{"compound": "EuMo₆S₈", "space_group": "R3̄, no. 148", "method": "HSE", "computed band gap [eV]": 0.0}
{"compound": "CsLi₂Sb", "space_group": "Pmmn, no. 59", "method": "HSE", "computed band gap [eV]": 1.4}
{"compound": "C41H35FeNP2", "space_group": "P1", "method": "r2SCAN+rVV10", "computed band gap [eV]": 2.4}
{"compound": "Sc6GeTe5", "space_group": "C2/m", "method": "HSE", "computed band gap [eV]": 0.0}
{"compound": "CsGaBiH", "space_group": "P3m1", "method": "HSE", "computed band gap [eV]": 0.3}
{"compound": "SrP2O6", "space_group": "P21", "method": "HSE", "computed band gap [eV]": 7.7, "experiment": "SrP2O6 (amorphous): optical gap 6.8 eV (metaphosphate glass, thin sample, edge at 180 nm, VUV transmission edge)"}
{"compound": "KCaYCl₆", "space_group": "P3̄1c, no. 163", "method": "r2SCAN+rVV10", "computed band gap [eV]": 5.8}
{"compound": "CoSi(BO₃)₂", "space_group": "R3̄, no. 148", "method": "r2SCAN+U", "computed band gap [eV]": 3.8}
{"compound": "CsV₂S₃", "space_group": "Cmcm, no. 63", "method": "HSE", "computed band gap [eV]": 0.6}
{"compound": "Ca₃MnN₄", "space_group": "Pnma, no. 62", "method": "HSE", "computed band gap [eV]": 0.8}
{"compound": "beta-sodium hexafluoroaluminate", "space_group": "Immm, no. 71", "method": "HSE", "computed band gap [eV]": 8.3}
{"compound": "Y₅Mg₄Au", "space_group": "P4/mmm, no. 123", "method": "r²SCAN", "computed band gap [eV]": 0.0}
{"compound": "Gd₆C₂O₃N", "space_group": "C2/m, no. 12", "method": "HSE", "computed band gap [eV]": 0.0}
{"compound": "Ag₃Br₂Cl₄", "space_group": "C2/m, no. 12", "method": "HSE", "computed band gap [eV]": 1.1}
{"compound": "MgNiSnO(PO₄)₂", "space_group": "Pnma, no. 62", "method": "HSE", "computed band gap [eV]": 4.6}
{"compound": "Eu2Zn2GeSi", "space_group": "P-6m2", "method": "HSE", "computed band gap [eV]": 0.0}
{"compound": "Bi₃AsO₇", "space_group": "P1̄, no. 2", "method": "r²SCAN", "computed band gap [eV]": 2.7}
{"compound": "ordered Sr₀.₈Ca₀.₂S", "space_group": "I4/mmm, no. 139", "method": "HSE", "computed band gap [eV]": 3.4}
{"compound": "Ti₈WSb₂", "space_group": "Immm, no. 71", "method": "r²SCAN", "computed band gap [eV]": 0.0}
{"compound": "Ca₂ZrWO₆", "space_group": "P2₁/c, no. 14", "method": "HSE", "computed band gap [eV]": 1.4}
{"compound": "cubic antiperovskite Sr₃GeO", "space_group": "Pm3̄m, no. 221", "method": "HSE", "computed band gap [eV]": 0.2}
{"compound": "Ra2CoF6", "space_group": "I4/mmm", "method": "r2SCAN+U", "computed band gap [eV]": 3.8}
{"compound": "SBr₄ (sulfur tetrabromide)", "space_group": "Ama2, no. 40", "method": "HSE", "computed band gap [eV]": 2.6}
{"compound": "AcPa2O6", "space_group": "P-3m1", "method": "HSE", "computed band gap [eV]": 0.0}